Computed values

lattice diffusion of Zn in fcc Cu | r²SCAN (remark: this method missed its lab check) | activation energy for migration of the Zn–vacancy pair on Cu sites: 0.81 eV